DFT results

The reaction [C2H5S]* + HfCp(NMe2)3 → NMe2* + [C2H5S]Hf(C5H5)(NMe2)2 (HfCp(NMe2)3 = (cyclopentadienyl)tris(dimethylamido)hafnium) at a full inhibitor layer of ethanethiol (bound by EtSH → C2H5S* + ½ H2; 6.1 per nm²), less one molecule per cell, on bare (110) face of tungsten (simulation cell cross-section 1.48 nm²) was studied in optB88-vdW//r2SCAN+rVV10 (remark: not checked against measurements; from a constrained structure, not a true saddle), where its transition-state energy (relative to the separated reactants) equals 1.54 eV and its activation barrier (from the adsorbed state) equals 2.12 eV.

polar orthorhombic (Pca21) Hf0.5Zr0.5O2 with Sc on 3.12% of the cation sites and Ta on 3.12% of the cation sites (stress-free, one quasi-random Hf15Zr15ScTaO64 cell, uniform polarization reversal through the tetragonal structure) was studied in HSE06 on r2SCAN+rVV10 geometries, where its theoretical band gap (at the transition state) equals 5.59 eV.

Within DFT (r2SCAN), B at the symmetric [12̄10] tilt grain boundary with (101̄2) boundary plane in hcp Ru (substitutional at a Ru site 1.9 Å from the GB plane, one solute per 0.69 nm²) (remark: this method missed its lab check) is found to have a segregation energy from an interstitial site in bulk Ru (negative if bound) of 0.27 eV.

Within DFT (r2SCAN), Sb-doped Si (Fd-3m, 9.2×10²⁰ cm⁻³, 1.85 at.% substitutional Sb) (periodic doping, neutral charge state, lattice vectors held at pristine r2SCAN values, -43m symmetry at the dopant) (remark: not checked against measurements) is found to have a mean nearest-neighbor distance of Sb of 2.551 Å, a displacement of Sb from the lattice site of 0.00 Å and a mean nearest-neighbor distance of the replaced atom in the undoped host of 2.357 Å.

The etch step (*Si)3SiCl + HF(g) → (*Si)3SiF + HCl(g) (HF replacing Cl) on Si(111) surface with each topmost Si atom bonded to one Cl atom (supercell cross-section 1.15 nm²) was studied in RPBE//r2SCAN+rVV10 (remark: r2SCAN+rVV10 missed its lab check on barriers; a higher saddle may lie on the way), where its activation barrier (from the adsorbed state) equals 1.75 eV, its transition-state energy (relative to the separated reactants) equals 1.76 eV and its reverse barrier (from the adsorbed products) equals 2.12 eV.

Within rev-vdW-DF2, the reaction CuCl* + BH2* → Cu* + BH2Cl* on Cu(111) (remark: the saddle is only one stage's, and another may be higher; DFT didn't follow the whole path) is found to have a Cu-Cl distance in the transition state (breaking bond) of 2.22 Å, a Cl-B distance in the transition state (forming bond) of 2.64 Å, a magnitude of the transition state's imaginary frequency (rigid slab) of 66 cm-1, a net Bader charge on the adsorbate in the transition state of -0.36 e and a zero-point correction to the forward barrier of 0.01 eV.

Within DFT (r2SCAN), the H interstitial near the interfaces of a ZrO₂/SiO₂/Si(001) gate stack (1.0 Å into the Si from interface 1, the upper (001) face of Si against SiO2, bonded to 2 Si at charge +1, bonded to 1 Zr at charge -1) (remark: one site in one model; a lower state of another sort isn't counted; its depth differs with its charge; the same calculation in HSE06 missed its lab check) is found to have an effective correlation energy U (charge 0) of -1.81 eV.

Within r2SCAN+rVV10//rev-vdW-DF2, Al(CH3CH(CH2)CH3)2(dmap) adsorbed on Al-terminated θ-CuAl2(001) (dmap: 1-dimethylamino-2-propoxide) (remark: the same calculation in rev-vdW-DF2 missed its lab check) is found to have an adsorption energy (negative if bound) of -1.74 eV and a formation energy (against Al(s), CH4(g), H2O(g), NH3(g) and H2(g)) of 7.46 eV.

Within r2SCAN on HSE06 geometries, a nearest-neighbor N_O–F_O pair in InGaZnO₄ (indium gallium zinc oxide) in P2/m (Ga and Zn ordered in rows, charge +1, spin 1/2, on the O site with 2 Ga and 2 Zn at a mean 2.03 Å and the O site with 3 In and 1 Zn at a mean 2.12 Å, about Cs symmetry, nucleus: In with 5 O at 2.10 to 2.20 Å and 1 F at 2.30 Å, 3.3 Å from the atom with the most spin) (remark: the isotropic part lacks core polarization) is found to have an isotropic ¹¹⁵In hyperfine coupling a of -25.8 MHz and an axial ¹¹⁵In hyperfine coupling b (A∥ = a + 2b) of 0.41 MHz.

Within harmonic transition-state theory on optB88-vdW//rev-vdW-DF2, SiICH₂CHCH₂* ⟶ SiCH₂CHCH₂* + I* at the Si-terminated (011) facet of IrSi (lattice constants b < a < c) (remark: the same calculation in rev-vdW-DF2 missed its lab check on barriers) is found to have a log10 of the forward rate constant in s⁻¹ (200 °C) of 7.2, a log10 of the forward rate constant in s⁻¹ (300 °C) of 8.1, a log10 of the forward rate constant in s⁻¹ (400 °C) of 8.8 and a log10 of the backward rate constant in s⁻¹ (300 °C, per site at unit coverages) of 7.4.

Within DFT (r2SCAN), an In atom (neighbours O at 2.13, 2.13, 2.14, 2.27 and 2.29 Å; nearest metal In at 2.98 Å; 2.21 Å from the defect) at an O vacancy (charge +1; the missing O was bonded to 2 In and 2 Zn; nearest metals In at 2.0 Å, Zn at 2.1 Å, In at 2.2 Å, Zn at 2.9 Å and Zn at 3.5 Å) in amorphous In-Zn oxide (In:Zn = 1:2) (remark: a learned potential made the glass; it may ionize in a larger cell; this form is never the stable one in HSE06) is found to have a net s spin on the atom (in its PAW sphere) of 0.030 electrons, a net p spin on the atom (in its PAW sphere) of 0.020 electrons and a net d spin on the atom (in its PAW sphere) of 0.006 electrons.

The point defect Br_O in c-In₂O₃ (charge state +3) was studied in DFT (r2SCAN), where its Bader charge of O (one atom 1.8 Å from the defect's centre) equals -0.94 e, its Bader charge of In (one atom 2.6 Å from the defect's centre) equals 1.82 e, its Bader charge of In (one atom 2.8 Å from the defect's centre) equals 1.88 e, its Bader charge of In (one atom 2.9 Å from the defect's centre) equals 1.88 e, its Bader charge of O (mean over 2 atoms 3.0 Å from the defect's centre) equals -1.27 e and its Bader charge of O (one atom 3.1 Å from the defect's centre) equals -1.27 e.

Within rev-vdW-DF2//r2SCAN+rVV10, the reaction Ru(chd)(CO)3 → Ru(chd)(CO)2* + CO (Ru(chd)(CO)3 = tricarbonyl(1,3-cyclohexadiene)ruthenium) on (0001) surface of β-Si₃N₄ with 6.0 OH and 6.0 NH groups per square nanometre (simulation cell cross-section 1.50 nm²) (remark: r2SCAN+rVV10 missed its lab check on barriers; the slab has a lower form) is found to have an activation barrier (from the adsorbed state) of 1.53 eV and a transition-state energy (relative to the separated reactants) of 1.00 eV.

A Ti atom (bonded to 1 O at 1.95 Å and 5 N at 2.01 to 2.33 Å; 2.4 Å from the defect's centre; in the electrode's outer plane) at an O vacancy (2.1 Å into the monoclinic HfO2(010) from the electrode's outer plane) in a stack of m-HfO₂(010) with TiN(001) top and bottom electrodes and 7.5 additional O atoms per nm² was studied in PBEsol ΔSCF on r2SCAN geometries (remark: atoms' shifts narrowly missed their lab check; one small model of the interface; includes a wider rearrangement of the stack), where its core-level Ti 2p binding-energy shift (relative to the same atom without the defect) equals -0.11 eV, its initial-state part of the Ti 2p shift (relative to the same atom without the defect) equals -0.14 eV and its final-state (screening) part of the Ti 2p shift (relative to the same atom without the defect) equals 0.03 eV.

Within DFT (r2SCAN), the polar Pca2₁ phase of HfO₂ with 6.25 cat.% Er and compensating vacancies on 1.56% of O sites (σ = 0, one Hf₃₀Er₂O₆₃ SQS supercell, coherent polarization reversal with polar/spacer layer exchange) (remark: the same calculation in r2SCAN+rVV10 missed its lab check; another path to the same state is lower; real films switch at far lower fields) is found to have an intrinsic coercive field from the path's steepest slope (forward) of 14.0 MV/cm and an intrinsic coercive field from the path's steepest slope (backward) of 12.0 MV/cm.

one Mn atom on free-standing monolayer 1T-PtSe2 with one Se vacancy in the upper face was studied in HSE06+rVV10 on r2SCAN+rVV10 geometries (remark: not checked against measurements; the top is a crossing of two electronic states; from below, a trap on the path costs more to leave; leaving the opening costs more), where its barrier to pass through the sheet from where it lands (from above) equals 1.92 eV and its barrier to pass through the sheet from where it lands (from below) equals 0.81 eV.

MoONCl₃/β-Mo₂N(001) (mixed Mo/N termination) was studied in rev-vdW-DF2 (remark: this method missed its lab check; some starts fell apart, so it may be short-lived), where its formation energy (against Mo(s), HCl(g), NH3(g), H2O(g) and H2(g)) equals -5.19 eV.

Within r2SCAN+rVV10//rev-vdW-DF2, SiO_ads → O_ads + Si_ads on tetragonal-phase WSi₂(112), Si-terminated (remark: not checked against measurements; the surface itself rearranges) is found to have a reaction energy (each species adsorbed separately) of -0.07 eV.

Within LAK + Boltzmann transport with a constant mean free path, Bi₉I₂ (bismuth iodide) in P2₁/m (crystal structure from r2SCAN, cell edges b, a, c in order of increasing length) (remark: not checked against measurements; without dispersion, so weakly bound layers or chains may lie too far apart) is found to have a transverse orbital magnetoresistance Δρ/ρ (averaged over three axes, with field times mean free path at 100 T nm) of 3.8 %, a transverse orbital magnetoresistance Δρ/ρ (averaged over three axes, with field times mean free path at 1000 T nm) of 99 %, a longitudinal orbital magnetoresistance Δρ/ρ (averaged over three axes, with field times mean free path at 100 T nm) of 2.2 % and a longitudinal orbital magnetoresistance Δρ/ρ (averaged over three axes, with field times mean free path at 1000 T nm) of 41 %.

layered hexagonal phase of AlN with a boron cation fraction of 8.33%, constrained to stay flat (epitaxially strained to the (0001) plane of the wurtzite phase at -1% biaxial strain, single Al₄₄B₄N₄₈ SQS) was studied in HSE06 on r2SCAN+rVV10 geometries (remark: not checked against measurements), where its highest filled level relative to the wurtzite film's (aligned at the anions) equals 1.02 eV and its lowest empty level relative to the wurtzite film's (aligned at the anions) equals 0.17 eV.

A Br atom (no bond to the surface; accepting 3 H bonds from O) of reacted HBr (split into Br (with no bond to the surface) and H (on O)) on hydroxylated α-Al₂O₃(0001) surface with 15.3 bridging OH groups per nm² (adsorption density 0.73 nm⁻²) was studied in r2SCAN+rVV10 (remark: other products may be lower), where its shortest hydrogen-bond length from H to its acceptor (accepted from O) equals 1.94 Å and its height above the adsorbate-free surface's top heavy atom equals 2.7 Å.

gaseous Mo(NtBu)⁻ (quartet, anion of: (tert-butylimido)molybdenum) was studied in ωB97M-V//ωB97X-D3(BJ) (remark: the doublet is spin-contaminated, so the true gap may differ much), where its electronic energy of the doublet relative to the quartet equals 0.50 eV.

the gas-phase dissociation Pt(PMe3) → Pt + PMe3 was studied in r2SCAN-D4//ωB97X-D3(BJ) (remark: not checked against measurements; includes a large, rough spin-orbit shift; a ground state's spin is unsure), where its bond dissociation energy at 0 K equals 3.51 eV.

Within r2SCAN+rVV10, TiO₂ in the rutile structure with Al on 2 of the Ti sites and 1 O site left vacant in 16 formula units (epitaxial (101) film at a biaxial strain of +1%, most stable of the arrangements tested, P1 structure, in the ideal rutile frame) (remark: not checked against measurements; the rutile cell can't hold a distortion that may lower it; for one orientation of the dopants; the cell is polar, so this may be a frozen ferroelectric's response; undoped rutile TiO2 comes out much too soft; includes local shifts around the defects) is found to have an ionic polarization from formal charges of 7.7 μC/cm².